Computed values

Within PBE0-D3(BJ)/SMD//B3LYP-D4, the aqueous cleavage of the Si-O bond of SiF2-O in the ring SiF2O(SiH2O)4 (a cluster model of SiO2) by HF2⁻ (3 extra explicit H2O, [etchant] = 1 M, associative pathway) (remark: this method missed its lab check) is found to have a Gibbs energy barrier at 25 °C (largest rise from the reactants or any minimum reached first) of 34.0 kJ/mol and a log10 of the Eyring rate per bond in s⁻¹ (25 °C, 1 mol/L of etchant) of 6.8.
Within PBE0-D3(BJ)/SMD//B3LYP-D4, H3PO4-mediated Si–N bond hydrolysis in Si(NH2)3–NHSi(CH3)3 (SiCN cluster model) in water (3 extra explicit H2O, [etchant] = 1 M, associative pathway) (remark: this method missed its lab check; the vibrations don't confirm a saddle; probably overstates the barrier, as another protonated group would leave first; ωB97M-V's Si-N barriers are far below those from measured etch rates) is found to have a Gibbs energy barrier at 25 °C (largest rise from the reactants or any minimum reached first, even off the path) of 89.8 kJ/mol and a log10 of the Eyring rate per bond in s⁻¹ (25 °C, 1 mol/L of etchant) of -2.9.
Within ωB97M-V/C-PCM//B3LYP-D4, silicon–oxygen bond rupture by the combined action of HF and HCl in water for the Si(CH3)(OH)2–OSiH3 cluster representing a low-k organosilicate (microsolvated by 3 additional H2O, c(preassociated etchant) = 1 mol/L, associative path) (remark: this method missed its lab check) is found to have a Gibbs energy barrier at 25 °C (largest rise from the reactants or any minimum reached first) of 59.8 kJ/mol and a log10 of the Eyring rate per bond in s⁻¹ (25 °C, 1 mol/L of preassociated etchant) of 2.3.
Within PBE0-D3(BJ)/SMD//B3LYP-D4, Ge–Si bond cleavage in Ge(SiH3)(OH)2-SiH3 (a cluster model of SiGe) by HF2⁻ in aqueous solution (2 extra explicit H2O, [etchant] = 1 M, associative pathway) (remark: this method missed its lab check; ωB97M-V's barriers for Ge and SiGe are far above those from measured etch rates) is found to have a Gibbs energy barrier at 25 °C (largest rise from the reactants or any minimum reached first) of 134.5 kJ/mol and a log10 of the Eyring rate per bond in s⁻¹ (25 °C, 1 mol/L of etchant) of -10.8.
the oxidative attack of peracetic acid on the Si–Ge bond of SiH2(OH)–Ge(GeH3)3 (a cluster mimicking SiGe) in aqueous medium (1 M etchant, +3 explicit H2O, multi-step oxidation) was studied in ωB97M-V/C-PCM//B3LYP-D4 (remark: this method missed its lab check; ωB97M-V's barriers for Ge and SiGe are far above those from measured etch rates), where its Gibbs energy barrier at 25 °C (largest rise from the reactants or any minimum reached first) equals 90.6 kJ/mol and its log10 of the Eyring rate per bond in s⁻¹ (25 °C, 1 mol/L of etchant) equals -3.1.
Within ωB97M-V/C-PCM//B3LYP-D4, the Si–N bond-breaking reaction between HF and Si(OH)3-NHSiF3 (silicon nitride in the cluster approximation) under aqueous conditions (3 extra explicit H2O, [etchant] = 1 M, associative pathway) (remark: this method missed its lab check; ωB97M-V's Si-N barriers are far below those from measured etch rates) is found to have a Gibbs energy barrier at 25 °C (largest rise from the reactants or any minimum reached first) of 66.9 kJ/mol and a log10 of the Eyring rate per bond in s⁻¹ (25 °C, 1 mol/L of etchant) of 1.1.
Within ωB97M-V/SMD//B3LYP-D4, the aqueous cleavage of the Si-O bond of Si(OH)3-OAl(OH)3⁻ (a cluster model of a silicate of Al) by HF with H3O⁺ (3 further explicit waters, etchant at 1 mol/L, its parts already together, associative path) (remark: this method missed its lab check; the metal has fewer neighbors than in many solids, so may react far more easily than its film; the metal may hold too few waters; forms with a further bridge, which can be much lower, were left out) is found to have a Gibbs energy barrier at 25 °C (largest rise from the reactants or any minimum reached first) of 49.5 kJ/mol and a log10 of the Eyring rate per bond in s⁻¹ (25 °C, 1 mol/L of preassociated etchant) of 4.1.
Within ωB97M-V/SMD//B3LYP-D4, the aqueous oxidation of the Si-Ge bond of SiF3-GeH3 (a cluster model of SiGe) by H2O2 (3 further explicit waters, etchant at 1 mol/L, multistep oxidation) (remark: this method missed its lab check; ωB97M-V's barriers for Ge and SiGe are far above those from measured etch rates) is found to have a Gibbs energy barrier at 25 °C (largest rise from the reactants or any minimum reached first) of 62.1 kJ/mol, a log10 of the Eyring rate per bond in s⁻¹ (25 °C, 1 mol/L of etchant) of 1.9 and a log10 of the second-order Eyring rate constant per bond in L mol⁻¹ s⁻¹ (25 °C, dilute limit) of 1.9.
water attack facilitated by H3PO4(aq) on the SiN_x model cluster Si(NH2)3-NHSiF3 with rupture of the Si–N bond (3 extra explicit H2O, [etchant] = 1 M, associative pathway) was studied in ωB97M-V/C-PCM//B3LYP-D4 (remark: this method missed its lab check; probably overstates the barrier, as another protonated group would leave first; ωB97M-V's Si-N barriers are far below those from measured etch rates), where its Gibbs energy barrier at 25 °C (largest rise from the reactants or any minimum reached first, even off the path) equals 128.4 kJ/mol and its log10 of the Eyring rate per bond in s⁻¹ (25 °C, 1 mol/L of etchant) equals -9.7.
Within ωB97M-V/SMD//B3LYP-D4, the aqueous cleavage of the Si-N bond of Si(NH2)3-NHCH3 (a cluster model of SiCN) by acid hydrolysis with H3O⁺ (3 further explicit waters, etchant at 1 mol/L, an alternative to the lowest path found, associative path) (remark: this method missed its lab check; ωB97M-V's Si-N barriers are far below those from measured etch rates) is found to have a Gibbs energy barrier at 25 °C (largest rise from the reactants or any minimum reached first) of 34.8 kJ/mol.
Within ωB97M-V/C-PCM//B3LYP-D4, the aqueous cleavage of the Sn-O bond of Sn(OH)3-OIn(OH)2(H2O) (a cluster model of an oxide of In, Ga, Zn or Sn, such as IGZO or ITO) by H3PO4 (1 M etchant, 3 extra explicit solvent waters, competing path to the lowest found, bond from metal to incoming group forms first) (remark: this method missed its lab check; the metal has fewer neighbors than in many solids, so may react far more easily than its film; the metal may hold too few waters; ωB97M-V's barriers on metals are below measured ones; forms with a further bridge, which can be much lower, were left out) is found to have a Gibbs energy barrier at 25 °C (largest rise from the reactants or any minimum reached first) of 94.8 kJ/mol.
the Ge–Si bond oxidation reaction between Ge(SiH3)(OH)2-SiH3 (cluster representation of SiGe) and the aqueous H2O2/NH3 system (stepwise oxidation mechanism, with 3 additional explicit waters, etchant as a preformed complex at 1 M) was studied in r²SCAN-D4/SMD//B3LYP-D4 (remark: this method missed its lab check; ωB97M-V's barriers for Ge and SiGe are far above those from measured etch rates), where its Gibbs energy barrier at 25 °C (largest rise from the reactants or any minimum reached first) equals 38.7 kJ/mol and its log10 of the Eyring rate per bond in s⁻¹ (25 °C, 1 mol/L of preassociated etchant) equals 6.0.